With optB88-vdW//rev-vdW-DF2, we obtain for orthorhombic TiSi(110) (Pnma, No. 62) (outer planes as cut: Si/Si/Ti/Ti at depths of 0.0/0.3/0.7/1.2 Å, axes: 6.5 × 3.6 × 5.0 Å) (remark: not checked against measurements) a surface energy (at mid-range chemical potentials) of 1.96 J/m².
With r2SCAN, we obtain for interstitial Li in alpha-quartz SiO2 (P3221) (net spin 0 μB at charge +1 and 1 μB at charge 0) (remark: one charge is never the lowest (negative U); from an extrapolated curve; such barriers missed their lab check, and real ones can be far lower) a classical capture barrier from the configuration-coordinate curves (electron capture at charge +1) of 0.67 eV, a Marcus capture barrier (electron capture at charge +1) of 0.67 eV and a Marcus capture barrier (hole capture at charge 0) of 1.09 eV.
With r2SCAN+rVV10, we obtain for the band of the torsion of OH bonded to Hf (mixed with the motion of the slab's own bonds; one mode per cell) at the reacting site before the step O-H* + WF6 → O-WF5* + HF on hydroxylated (-111) surface of monoclinic HfO₂ with 2.3 terminal OH/nm² and 2.3 bridging OH/nm² (1.3 nm² per periodic cell) (remark: not checked against measurements; less sure, as it couples to atoms that were held) an infrared intensity (per cell, field normal to the surface) of 21 km/mol.
With B2GP-PLYP-D3(BJ)//ωB97X-D3(BJ), we obtain for the gas-phase ion-pair formation e⁻ + GeH3Et → GeH2Et⁺ + H⁻ + e⁻ (remark: not checked against measurements) a thermochemical threshold energy at 0 K of 10.15 eV.
With DD-PBE0 on HSE06 geometries, we obtain for a vacancy on the silicon sublattice (V_Si) in zincblende Si₀.₅Ge₀.₅ (an ordered alloy, charge -3, spin 1/2, about C2v symmetry, nucleus: Si with 4 Ge at 2.40 to 2.44 Å, 4.47 Å from the atom with the most spin, mean of 4 alike) (remark: rough, as it's sensitive to the k-mesh; the isotropic part lacks core polarization) an isotropic ²⁹Si hyperfine coupling a of -6.33 MHz and an axial ²⁹Si hyperfine coupling b (A∥ = a + 2b) of -1.64 MHz.
With HSE06 on r2SCAN geometries, we obtain for an In atom (neighbours O at 2.06, 2.13, 2.13, 2.23 and 2.51 Å; H at 1.79 Å; nearest metal In at 3.16 Å; 1.79 Å from the defect) at interstitial H (charge -1; as H on metal; nearest metals In at 1.8 Å, In at 1.9 Å, In at 2.8 Å, In at 2.9 Å and In at 3.5 Å) in amorphous form of In₂O₃ (remark: such values missed their lab check, which had only other elements; a learned potential made the glass; usually not the lowest form at this charge) a quadrupole coupling C_Q of ¹¹⁵In of -194 MHz and a field-gradient asymmetry η of 0.85.
With PW6B95-D3(BJ)//ωB97X-D3(BJ), we obtain for the exchange reaction IrH(CO)₄(g) + SiH₂Cl₂(g) → IrCl(CO)₄(g) + SiH₃Cl(g) (remark: not checked against measurements) a reaction enthalpy at 298 K of 96.3 kJ/mol.
With LAK, we obtain for H_i in the Ru(0001)/a-SiO₂/Ru(0001) stack with 1.1 excess O per nm² (1.1 Å from the outermost atomic plane of the electrode at interface 1, 10.5×10¹³ cm⁻²) (remark: one site in one model) a number of Bader electrons that the electrode gains from the defect of -0.67 and a Bader charge of the H atom of -0.73 e.
Calculations on an In atom (with a share of the trapped electrons; neighbours O at 2.07, 2.19, 2.33 and 2.43 Å; nearest metal In at 2.92 Å; 2.65 Å from the defect) at interstitial H (charge -1; as a hydroxyl; nearest metals Zn at 2.4 Å, Ga at 2.6 Å, In at 2.6 Å, In at 2.9 Å and Zn at 3.2 Å) in amorphous form of InGaZnO₄ with HSE06 on r2SCAN geometries (remark: such values missed their lab check, which had only other elements; a learned potential made the glass; it may ionize in a larger cell; metals trap two of the electrons, and in HSE06 such forms are almost never as stable as charge +1; includes a lasting rearrangement of the glass) yield a quadrupole coupling C_Q of ¹¹⁵In of -376 MHz and a field-gradient asymmetry η of 0.26.
With PBEsol, we obtain for Mg/W co-substituted anatase TiO₂ with 1 Mg and 1 W on the Ti sublattice per 8 f.u. (lowest-energy config. found, stress = 0, SG P-42m) (remark: not checked against measurements) a lowest zone-center optical phonon (24-atom cell, no LO-TO splitting) of 66 cm-1 and a highest zone-center optical phonon (24-atom cell, no LO-TO splitting) of 859 cm-1.
With DD-r2SCAN, we obtain for a fluorine–oxygen defect pair (Fᵢ–Oᵢ) in 4H-SiC (most favourable atomic arrangement for each defect charge) (remark: not checked against measurements) a relaxation volume (charge +1, Fermi level at the valence band top) of 16.4 Å³, a relaxation volume (charge +1, Fermi level at the conduction band bottom) of 16.9 Å³, a slope of the formation energy with tensile biaxial strain in the (001) plane (charge +1, Fermi level at the valence band top) of -453 meV/%, a slope of the formation energy with tensile strain under uniaxial stress along [100] (charge +1, Fermi level at the valence band top, minimum over orientations) of -210 meV/% and a slope of the formation energy with tensile strain under uniaxial stress along [100] (charge +1, Fermi level at the valence band top, maximum over orientations) of -123 meV/%.
With binary-encounter-Bethe (BEB) theory on Hartree-Fock orbitals with an ωB97M-V threshold, we obtain for gaseous InHMeCl (name: chlorohydrido(methyl)indium) (remark: not checked against measurements) a total electron-impact ionization cross section at 100 eV of 10.2 Å², a total electron-impact ionization cross section at 200 eV of 8.14 Å², a total electron-impact ionization cross section at 500 eV of 4.87 Å² and a total electron-impact ionization cross section at 1000 eV of 2.99 Å².